Simulation summary

Q: What does transition-state theory on optB88-vdW//r2SCAN+rVV10 give for the reaction [C6H5N]H* + AlMe3 → [C6H5N]AlMe2* + CH4 (AlMe3 = trimethylaluminium) at a full inhibitor layer of aniline (bound by aniline + OH* → C6H6N* + H2O; 4.5 per nm²) on a-Al2O3 with a surface OH coverage of 7.2 per nm² (in-plane cell area 1.11 nm², pressure of the gas 10 Pa) (remark: not checked against measurements; one patch of a glass that a learned potential made; the slab has a lower form; with estimated vibrations)?
A: The log10 of the rate constant from the adsorbed state in s⁻¹ at 250 °C is -7.5.

Task: estimate the transition-state theory on optB88-vdW//r2SCAN+rVV10 result for the reaction Mo(CO)6 → Mo(CO)5* + CO at a full inhibitor layer of 1,2,4-triazole (bound by triazole + OH* → C2H2N3* + H2O; 3.4 per nm²), less one molecule per cell, on amorphous SiO2 with 4.1 OH per nm² (1.45 nm² cell, gas at 10 Pa) (remark: not checked against measurements; one patch of a glass that a learned potential made; the slab has a lower form; with estimated vibrations).
Answer: log10 of the rate constant from the adsorbed state in s⁻¹ at 250 °C -3.9

Q: What does transition-state theory on HSE06-D3(BJ)//r2SCAN+rVV10 give for the reaction Ru(C6H6)(chd·H)* + H2 → RuH(C6H6)(chd·H)* + H* (with that H on an atom that held the fragment) on amorphous Si3N4 with 4.3 NH2 and 4.3 NH per nm², carrying the product of N-H* + Ru(C6H6)(chd) → N-Ru(C6H6)(chd·H)* (in-plane cell area 1.16 nm², pressure of the gas 10 Pa) (remark: not checked against measurements; a lower path may exist; its edge-sharing tetrahedra may be unusually reactive; one patch of a glass that a learned potential made; the precursor's own reaction is doubtful; the slab has a lower form; with estimated vibrations)?
A: The log10 of the rate constant from the adsorbed state in s⁻¹ at 250 °C is 7.2.

Q: What does transition-state theory on HSE06-D3(BJ)//r2SCAN+rVV10 give for the reaction O-H* + Hf(NMe2)4 → O-Hf(NMe2)3* + HNMe2 (Hf(NMe2)4 = tetrakis(dimethylamido)hafnium) at a full inhibitor layer of ethanol (bound by EtOH + OH* → C2H5O* + H2O; 5.9 per nm²) on a-HfO2 with a surface OH coverage of 6.7 per nm² (in-plane cell area 1.19 nm², pressure of the gas 10 Pa) (remark: not checked against measurements; a lower path may exist; from a constrained structure, not a true saddle; one patch of a glass that a learned potential made; with estimated vibrations)?
A: The log10 of the rate constant from the adsorbed state in s⁻¹ at 250 °C is -32.6.

Task: estimate the transition-state theory on rev-vdW-DF2//r2SCAN+rVV10 result for the reaction [C4H9S]* + Ru(tmm)(CO)3 → [C4H9S]Ru(tmm)(CO)2* + CO (Ru(tmm)(CO)3 = tricarbonyl(trimethylenemethane)ruthenium) at a full inhibitor layer of butanethiol (bound by BuSH + OH* → C4H9S* + H2O; 3.1 per nm²), less one molecule per cell, on a-Ta2O5 with a surface OH coverage of 4.7 per nm² (in-plane cell area 1.27 nm², pressure of the gas 10 Pa) (remark: not checked against measurements; an unconfirmed saddle; one patch of a glass that a learned potential made; the slab has a lower form; with estimated vibrations).
Answer: log10 of the rate constant from the adsorbed state in s⁻¹ at 250 °C -6.8

Q: What does transition-state theory on rev-vdW-DF2//r2SCAN+rVV10 give for the reaction [C5H4N]* + Ru(tmm)(CO)3 → [C5H4N]Ru(tmm)(CO)2* + CO (Ru(tmm)(CO)3 = tricarbonyl(trimethylenemethane)ruthenium) at a full inhibitor layer of pyridine (bound by pyridine → C5H4N* + ½ H2; 4.5 per nm²), less one molecule per cell, on bare TiN(100) (1.78 nm² cell, gas at 10 Pa) (remark: not checked against measurements; from a constrained structure, not a true saddle; with estimated vibrations)?
A: The log10 of the rate constant from the adsorbed state in s⁻¹ at 250 °C is -34.7.

Q: What does transition-state theory on optB88-vdW//r2SCAN+rVV10 give for the reaction [C4H9S]* + GaMe3 → Me* + [C4H9S]GaMe2 (GaMe3 = trimethylgallium) at a full inhibitor layer of butanethiol (bound by BuSH → C4H9S* + ½ H2; 5.9 per nm²), less one molecule per cell, on clean (110) facet of Mo (in-plane cell area 1.54 nm², pressure of the gas 10 Pa) (remark: not checked against measurements; from a constrained structure, not a true saddle; the top may be a constrained point on the way into the layer; with estimated vibrations)?
A: The log10 of the rate constant from the adsorbed state in s⁻¹ at 250 °C is -4.0.

Q: What does transition-state theory on optB88-vdW//r2SCAN+rVV10 give for the reaction [C5H7O2]* + Ru(EtCp)2 → EtCp* + [C5H7O2]Ru(EtCp)* (Ru(EtCp)2 = bis(ethylcyclopentadienyl)ruthenium) at a full inhibitor layer of acetylacetone (enol) (bound by Hacac + OH* → C5H7O2* + H2O; 3.0 per nm²) on hydroxylated m-ZrO2(-111) with 4.5 bridging OH/nm² (in-plane cell area 1.33 nm², pressure of the gas 10 Pa) (remark: not checked against measurements; from a constrained structure, not a true saddle; with estimated vibrations)?
A: The log10 of the rate constant from the adsorbed state in s⁻¹ at 250 °C is -44.5.

Task: estimate the transition-state theory on rev-vdW-DF2//r2SCAN+rVV10 result for the reaction Hf(NMe2)4 → Hf(NMe2)3* + NMe2* (Hf(NMe2)4 = tetrakis(dimethylamido)hafnium) at a full inhibitor layer of methanesulfonic acid (bound by MeSO3H → CH3SO3* + ½ H2; 6.1 per nm²), less one molecule per cell, on clean (110) facet of W (in-plane cell area 1.48 nm², pressure of the gas 10 Pa) (remark: not checked against measurements; a lower path may exist; from a constrained structure, not a true saddle; its electronic state is in doubt; the inhibitors move aside, over an unknown barrier; with estimated vibrations).
Answer: log10 of the rate constant from the adsorbed state in s⁻¹ at 250 °C -25.4

Q: What does transition-state theory on optB88-vdW//r2SCAN+rVV10 give for the reaction [C4H7O]* + Ru(tmm)(CO)3 → [C4H7O]Ru(tmm)(CO)2* + CO (Ru(tmm)(CO)3 = tricarbonyl(trimethylenemethane)ruthenium) at a full inhibitor layer of butanal (bound by butanal → C4H7O* + ½ H2; 3.8 per nm²) on clean (0001) facet of Ru (in-plane cell area 1.57 nm², pressure of the gas 10 Pa) (remark: not checked against measurements; from a constrained structure, not a true saddle; with estimated vibrations)?
A: The log10 of the rate constant from the adsorbed state in s⁻¹ at 250 °C is -11.9.